Computed values

GGA-PBE gives the HfNbO4(001) surface (space group I4_1/a, #88) (10.4 Å film) an average nearest-neighbor distance of 1.993 Å, a film thickness t from the outermost nuclear positions of 10.04 Å and a shortest interatomic distance d<sub>min</sub> of 1.927 Å.

GGA-PBEsol gives the (11-20) surface of LiScS2 (space group P-6m2) (17.4 Å film) an average nearest-neighbor distance of 2.475 Å, a film thickness t from the outermost nuclear positions of 15.94 Å and a shortest interatomic distance d<sub>min</sub> of 2.373 Å.

r²SCAN gives rhombohedral C<sub>2</sub>SiZr (11-20) (space group R3m, #160) (8.2 Å slab) an average nearest-neighbor distance of 1.935 Å, a film thickness t from the outermost nuclear positions of 7.006 Å and a shortest interatomic distance d<sub>min</sub> of 1.808 Å.

GGA-PBEsol predicts that a (11-20)-oriented film of Cd<sub>2</sub>Sb<sub>2</sub>Sr (about 9 Å thick, with phosphorus in place of the outermost antimony) has an average nearest-neighbor distance of 2.750 Å, a vertical distance between the top and bottom atoms of 6.806 Å and a nearest-neighbour separation between a substitutional atom and the host film of 2.582 Å.

r²SCAN gives the (010) surface of In2AlP2Sb (space group Imm2) (8.6 Å film) an average nearest-neighbor distance of 2.518 Å, a film thickness t from the outermost nuclear positions of 6.977 Å and a shortest interatomic distance d<sub>min</sub> of 2.397 Å.

GGA-PBE gives monoclinic TiW<sub>2</sub> (110) (space group C2/m, #12) (7.8 Å slab) an average nearest-neighbor distance of 2.604 Å, a film thickness t from the outermost nuclear positions of 6.319 Å and a shortest interatomic distance d<sub>min</sub> of 2.518 Å.

GGA-PBEsol gives the (010) surface of TiNbGe2 (space group Cmmm) (9.4 Å film) an average nearest-neighbor distance of 2.607 Å, a film thickness t from the outermost nuclear positions of 7.026 Å and a shortest interatomic distance d<sub>min</sub> of 2.589 Å.

GGA-PBE predicts that the (010) surface of W2MoGe2Si4 (space group Imm2) (9.8 Å film) has an average nearest-neighbor distance of 2.584 Å, a film thickness t from the outermost nuclear positions of 8.394 Å and a shortest interatomic distance d<sub>min</sub> of 2.513 Å.

GGA-PBEsol predicts that the (110) surface of RuNiAl2 (space group P4/mmm) (8.4 Å film) has an average nearest-neighbor distance of 2.481 Å, a film thickness t from the outermost nuclear positions of 6.322 Å and a shortest interatomic distance d<sub>min</sub> of 2.417 Å.

GGA-PBEsol predicts that rhombohedral ordered PbS<sub>0.2</sub>Se<sub>0.4</sub>Te<sub>0.4</sub> (010) (space group R3m, #160) (6.6 Å slab) has an average nearest-neighbor distance of 2.798 Å, a film thickness t from the outermost nuclear positions of 4.622 Å and a shortest interatomic distance d<sub>min</sub> of 2.530 Å.

GGA-PBE predicts that orthorhombic BaSn (100) (space group Cmcm, #63) (10.7 Å slab) has an average nearest-neighbor distance of 3.273 Å, a film thickness t from the outermost nuclear positions of 8.167 Å and a shortest interatomic distance d<sub>min</sub> of 2.923 Å.

r²SCAN predicts that rhombohedral Al<sub>2</sub>O<sub>3</sub> (11-20) (space group R3m, #160) (9.1 Å slab) has an average nearest-neighbor distance of 1.794 Å, a film thickness t from the outermost nuclear positions of 8.617 Å and a shortest interatomic distance d<sub>min</sub> of 1.697 Å.

GGA-PBEsol predicts that tetragonal PbSc<sub>3</sub> (100) (space group I4/mmm, #139) (4.3 Å slab) has an average nearest-neighbor distance of 3.014 Å, a film thickness t from the outermost nuclear positions of 2.513 Å and a shortest interatomic distance d<sub>min</sub> of 2.972 Å.

r²SCAN gives orthorhombic ordered In<sub>0.4</sub>Ga<sub>0.6</sub>Sb (100) (space group Imm2, #44) (6.7 Å slab) an average nearest-neighbor distance of 2.690 Å, a film thickness t from the outermost nuclear positions of 5.197 Å and a shortest interatomic distance d<sub>min</sub> of 2.632 Å.

r²SCAN gives rhombohedral ordered In<sub>0.5</sub>Ga<sub>0.5</sub>N (11-20) (space group R-3m, #166) (7.8 Å slab) an average nearest-neighbor distance of 2.092 Å, a film thickness t from the outermost nuclear positions of 6.550 Å and a shortest interatomic distance d<sub>min</sub> of 2.016 Å.

GGA-PBEsol gives rhombohedral CNNbTa (11-20) (space group R3m, #160) (6.3 Å slab) an average nearest-neighbor distance of 2.087 Å, a film thickness t from the outermost nuclear positions of 4.757 Å and a shortest interatomic distance d<sub>min</sub> of 2.025 Å.

GGA-PBEsol predicts that monoclinic Fe<sub>2</sub>MnNi<sub>3</sub> (001) (space group P2/m, #10) (18.2 Å slab) has an average nearest-neighbor distance of 2.437 Å, a film thickness t from the outermost nuclear positions of 16.32 Å and a shortest interatomic distance d<sub>min</sub> of 2.420 Å.

GGA-PBEsol gives trigonal Ga<sub>2</sub>InP<sub>3</sub> (11-20) (space group P3m1, #156) (7.9 Å slab) an average nearest-neighbor distance of 2.362 Å, a film thickness t from the outermost nuclear positions of 6.779 Å and a shortest interatomic distance d<sub>min</sub> of 2.315 Å.

r²SCAN gives monoclinic AsPTa (100) (space group C2/m, #12) (16.1 Å slab) an average nearest-neighbor distance of 2.545 Å, a film thickness t from the outermost nuclear positions of 14.49 Å and a shortest interatomic distance d<sub>min</sub> of 2.413 Å.

GGA-PBE gives a (111)-oriented film of Rh (about 9 Å thick, with copper in place of the outermost rhodium) an average nearest-neighbor distance of 2.630 Å, a vertical distance between the top and bottom atoms of 6.406 Å and a nearest-neighbour separation between a substitutional atom and the host film of 2.630 Å.

rev-vdW-DF2 gives an ultrathin sheet of orthorhombic BSb (space group Fmm2, #42) (2 ML) an average nearest-neighbor distance of 2.149 Å.

rev-vdW-DF2 gives an ultrathin sheet of rhombohedral BiGeSbSe<sub>4</sub> (space group R3m, #160) (1L) an average nearest-neighbor distance of 2.804 Å, a vertical distance between the top and bottom atoms of 10.62 Å and an a-axis lattice constant of 4.030 Å.

GGA-PBEsol predicts that the (100) surface of ZrTiO4 (space group Pmn21) (5.8 Å film) has an average nearest-neighbor distance of 1.837 Å, a film thickness t from the outermost nuclear positions of 5.116 Å and a shortest interatomic distance d<sub>min</sub> of 1.799 Å.

GGA-PBE gives orthorhombic CoMoSi (001) (space group Pnma, #62) (10.4 Å slab) an average nearest-neighbor distance of 2.355 Å, a film thickness t from the outermost nuclear positions of 9.030 Å and a shortest interatomic distance d<sub>min</sub> of 2.247 Å.

GGA-PBE gives cubic Tc (001) (space group Fm-3m, #225) (15.5 Å slab) an average nearest-neighbor distance of 2.678 Å, a film thickness t from the outermost nuclear positions of 13.31 Å and a shortest interatomic distance d<sub>min</sub> of 2.625 Å.

GGA-PBE gives the (100) surface of CoNiAl2 (space group I4/mmm) (4.1 Å film) an average nearest-neighbor distance of 2.470 Å, a film thickness t from the outermost nuclear positions of 2.185 Å and a shortest interatomic distance d<sub>min</sub> of 2.448 Å.

GGA-PBE predicts that trigonal Mg<sub>5</sub>O<sub>6</sub>Zn (10-10) (space group P31m, #157) (5.0 Å slab) has an average nearest-neighbor distance of 1.933 Å, a film thickness t from the outermost nuclear positions of 3.331 Å and a shortest interatomic distance d<sub>min</sub> of 1.909 Å.

r2SCAN+D3(BJ) gives an ultrathin sheet of CdI2-type I<sub>2</sub>Mg (space group P-3m1, #164) (2 ML) an average nearest-neighbor distance of 2.923 Å, a vertical distance between the top and bottom atoms of 10.24 Å and an average spacing between adjacent layers of 6.907 Å.

GGA-PBEsol predicts that trigonal As<sub>2</sub>GaIn<sub>2</sub>Sb (11-20) (space group P3m1, #156) (8.6 Å slab) has an average nearest-neighbor distance of 2.573 Å, a film thickness t from the outermost nuclear positions of 7.705 Å and a shortest interatomic distance d<sub>min</sub> of 2.432 Å.

r²SCAN predicts that tetragonal rutile O<sub>2</sub>Sn (100) (4.8 Å slab) has an average nearest-neighbor distance of 2.010 Å, a film thickness t from the outermost nuclear positions of 4.441 Å and a shortest interatomic distance d<sub>min</sub> of 2.003 Å.

GGA-PBE predicts that the (100) surface of Hf3TiNb2N6 (space group C2/m) (13.4 Å film) has an average nearest-neighbor distance of 2.176 Å, a film thickness t from the outermost nuclear positions of 11.45 Å and a shortest interatomic distance d<sub>min</sub> of 2.113 Å.

GGA-PBE gives rhombohedral ordered In<sub>0.5</sub>Al<sub>0.5</sub>Sb (11-20) (space group R3m, #160) (11.4 Å slab) an average nearest-neighbor distance of 2.730 Å, a film thickness t from the outermost nuclear positions of 9.916 Å and a shortest interatomic distance d<sub>min</sub> of 2.679 Å.